Simulation summary

tetragonal (P42/nmc) HfO2 with Sr on 3.12% of the cation sites and Mo on 3.12% of the cation sites, stress-free, one quasi-random Hf30SrMoO64 cell by r2SCAN+rVV10 (remark: the tetragonal cell is distorted, and is tetragonal only on average) → mean Bader charge on Sr atoms 1.59 e, mean Bader charge on Hf atoms 2.74 e, mean Bader charge on Mo atoms 2.81 e, mean Bader charge on O atoms -1.35 e
gaseous MoF2Cl, name: chlorodifluoromolybdenum by binary-encounter-Bethe (BEB) theory on G0W0 levels//ωB97X-D3(BJ) (remark: not checked against measurements) → Maxwellian electron-impact ionization rate coefficient at T_e = 2 eV 2e-16 m³/s, Maxwellian electron-impact ionization rate coefficient at T_e = 3 eV 1.7e-15 m³/s, Maxwellian electron-impact ionization rate coefficient at T_e = 5 eV 1.2e-14 m³/s, Maxwellian electron-impact ionization rate coefficient at T_e = 10 eV 6.6e-14 m³/s
reaction TiCpCl3* + SiCl3* → TiCpCl2* + SiCl4* on Si-terminated C49-TiSi2(021) (axes a < c < b) by harmonic transition-state theory on RPBE//rev-vdW-DF2 (remark: an adsorbed state has a lower form, perhaps behind a barrier; a lower path, on which other bonds change too, may exist) → 200 °C forward rate constant per site at unit coverages, log10(k/s⁻¹) -6.2, 300 °C forward rate constant per site at unit coverages, log10(k/s⁻¹) -3.0, 400 °C forward rate constant per site at unit coverages, log10(k/s⁻¹) -0.8
Mg-doped BAs (F-43m, 6.25% of B sites substituted, 2.3×10²¹ cm⁻³), periodic array of neutral dopants, at the undoped r2SCAN lattice, no spin-orbit coupling by TASK on r2SCAN geometries (remark: not checked against measurements) → distance of the Fermi level below the top of the valence band when as many holes are added to the undoped host's rigid bands 0.669 eV, N(E_F) of the undoped host with rigid bands at the same hole concentration 5.8e+21 per eV per cm³
(111)-oriented polar orthorhombic Hf0.5Zr0.5O2 (space group Pca2_1) between short-circuited (0001)-oriented ruthenium electrodes, 6 cation planes thick, ordered alloy, hcp Ru strained to fit the film, abrupt single-domain model, polarization counted from cubic fluorite, with Ta in place of the metal of the electrode's first plane at its top interface, polarized toward the top interface, at the interface that the polarization points toward by r2SCAN+rVV10 (remark: not checked against measurements; the film became distorted at an interface) → areal density of O(film)–Ta(electrode) contacts 17.7 per nm², shortest distance from a film oxygen atom to an electrode tantalum atom 2.11 Å, interatomic distance averaged over O(film)···Ta(electrode) contacts 2.27 Å, areal density of Zr(film)–Ta(electrode) contacts 22.1 per nm², shortest distance from a film zirconium atom to an electrode tantalum atom 2.94 Å, interatomic distance averaged over Zr(film)···Ta(electrode) contacts 3.46 Å
the reaction N2H4* → NH2NH* + H* on Mo(321) precovered with 7.2 Cl per nm², 1.11 nm² cell by RPBE//rev-vdW-DF2 (remark: any barrier to entering the layer is left out) → transition-state energy relative to the gas-phase reactant 0.12 eV
bare wurtzite ZnO(10-10), ordered monolayer of the alcohol C8H18O (R-OH → RO* + H*, R = octyl, H* on a surface anion), 2.98 molecules per nm², 1 per cell by rev-vdW-DF2 (remark: this kind of calculation missed its lab check) → monolayer height, measured from the uncoated surface's highest atom to the molecules' highest atom with H omitted 6.6 Å
β-Si3N4(0001) with respective NH2 and NH surface densities of 6.0 and 6.0 nm⁻², reaction N-H* + Ti(C5Me5)(OMe)3 → N-Ti(C5Me5)(OMe)2* + MeOH (first ligand exchange), 1.50 nm² cell by HSE06-D3(BJ)//r2SCAN+rVV10 (remark: r2SCAN+rVV10 missed its lab check on barriers) → E_a (from the adsorbed state) 1.42 eV, ΔE‡ relative to separated reactants 0.43 eV, activation barrier for the reverse reaction, starting from the adsorbed products 0.98 eV, overall energy barrier including desorption (largest rise from any state to a subsequent one) 1.42 eV
theta-Al2O3, F_O-F_O associate, charge +1, spin 1/2, on the O site with 3 Al at a mean 1.83 Å and the O site with 3 Al at a mean 1.79 Å, about C1 symmetry, nucleus: O with 3 Al at 1.75 to 1.86 Å, 3.39 Å from the atom with the most spin by HSE06 hybrid DFT (remark: this charge is never the stable one) → ¹⁷O isotropic hyperfine coupling constant -67.8 MHz, anisotropic ¹⁷O hyperfine coupling constant b (A∥ = a + 2b) -6.69 MHz, ¹⁷O quadrupole coupling constant 3.07 MHz, η 0.12, Voronoi spin population of the atom 0.056 electrons, atomic s spin population ρ_s (PAW sphere) 0.007 electrons
HfO2:Sc (Pca2₁, 12.5% cation-site substitution, 3.12% of O sites vacant for charge balance), (111) film at 0% biaxial strain, one quasi-random Hf28Sc4O62 cell, uniform polarization reversal through the tetragonal structure by r2SCAN meta-GGA (remark: not checked against measurements; the tetragonal structure is distorted) → polarization switching barrier 53.1 meV per formula unit, ΔE between final and initial polarization states, E_final − E_initial, with dopants kept on their original sites 23.3 meV per formula unit, spontaneous polarization P_s (half the switched charge along c) 42.1 μC cm⁻²
4H-SiC(0001), with one H on each top Si atom, band of the skeletal bend at N bonded to two C and Hf (mixed with the skeletal bend at Hf bonded to three N and Si; torsion of CH3 bonded to N; 2 modes per cell) at the reacting site after the step Si-H* + Hf(NMe2)4 → Si-Hf(NMe2)3* + HNMe2, 1.0 nm² cell by r2SCAN+rVV10 (remark: the product may have lower forms; less sure, as it couples to atoms that were held) → harmonic band position averaged over modes with intensities as weights 301 cm-1, harmonic band position after H → D exchange 266 cm-1
CHCHCHCHC* + O* → CCHCHCHC* + OH* on Pt(111) by rev-vdW-DF2 → d(C–H) at the transition state for the bond being cleaved 1.39 Å, length of the forming H-O bond in the transition state 1.26 Å, absolute value of the transition-state imaginary frequency, frozen slab 1512 cm-1, net charge on the adsorbate at the saddle point (Bader partitioning) -0.77 e, zero-point vibrational energy correction to the forward reaction barrier -0.14 eV